First-principles data

[RPBE//rev-vdW-DF2] adlayer of acac on Si-terminated CoSi2(111), 1.12 nm² cell, acac: acetylacetonate (remark: not checked against measurements; the surface itself rearranges; the thin slab's top layer has slid): mean formation energy per adsorbate (4.5 per nm², against CH4(g), H2O(g) and H2(g)) = 7.15 eV, mean formation energy per adsorbate (5.4 per nm², against CH4(g), H2O(g) and H2(g)) = 7.65 eV
[ωB97M-V without VV10//ωB97X-D3(BJ)] gaseous SnMe2(OMe)2, name: dimethoxodimethyltin (remark: not checked against measurements): mean static electronic polarizability = 14.4 Å³